Simulation summary

cubic Cs2AgBiCl6, biaxial ε∥ = -0.8%, (001) plane | LDA | calculated minimum direct energy gap: 2.564 eV
BaMgOPo (space group P63mc), +3% (0001) biaxial strain, out-of-plane dimension fixed | LDA | energy difference ΔE with respect to the unstrained lattice: 17.39 meV/atom | mean in-plane stress σ∥ (positive = tensile): 3.188 GPa
In6PSb5 (space group C222), under an applied pressure of 1 GPa | HSE06 | atomic volume: 32.7 Å³ per atom
OsRuFe2P8 (space group C2/m), +2% uniaxial strain along [001], other dimensions held | PBEsol | energy difference ΔE with respect to the unstrained lattice: 8.159 meV/atom | σ (uniaxial, tension positive): 9.530 GPa
platinum sulfide (PtS) (space group P42/mmc), biaxial ε∥ = -3%, (100) plane | r2SCAN (remark: without LO-TO splitting) | maximum zone-center phonon frequency (no LO-TO splitting): 511 cm-1
BaSrSn intermetallic (space group F-43m) | PBEsol | atomic volume: 44.6 Å³ per atom
KAuC2 (space group P4/mmm) | PBEsol+D3(BJ) | heat of formation: 0.37 eV atom⁻¹
Ag2Sn3 intermetallic (space group P-3m1), lattice fixed to that of Ag2In3 | r2SCAN | average nearest-neighbor distance: 2.829 Å | average Sn-site bond length (first coordination sphere): 3.106 Å